Task: estimate the r²SCAN+rVV10 result for the reaction Ga-N-H* + TaCl5 → Ga-N-TaCl4* + HCl (next cycle's ligand exchange; following N-H* + GaMe3 → N-GaMe2* + CH4 and then N-GaMe2* + NH3 → N-GaMe(NH2)* + CH4 and then N-GaMe(NH2)* + NH3 → N-Ga(NH2)2* + CH4; the grafted Ga is bonded to one N and one NH2 of the surface) on β-Si3N4(0001) functionalized with 6.0 NH2 and 6.0 NH per square nanometer (lateral cell size 1.50 nm²).
Answer: equilibrium length of the product's newly created Ta-N bond 1.95 angstrom